Computed values

With PBEsol on r2SCAN geometries, we obtain for Ge on Ru's site at the top of the slip by 1/3[-12-10] on (10-10) in Ru (space group P63/mmc) (remark: not checked against measurements) a segregation energy at the site closest to the fault plane (negative = bound) of -0.463 eV and a minimum segregation energy among sites near the fault, negative if attractive of -0.734 eV.

With HSE06 on r2SCAN geometries, we obtain for Ga substituting for Si at an extrinsic stacking fault (ESF) on (111) in SiC (space group F-43m) (charge -1) (remark: not checked against measurements) a dopant segregation energy at the site closest to the fault plane, taken from the side of the polar fault with the lower dopant energy, negative values meaning segregation is favored of 0.095 eV and a dopant segregation energy at the most favorable site near the fault, taken from the side of the polar fault with the lower dopant energy, negative values meaning segregation is favored of -0.025 eV.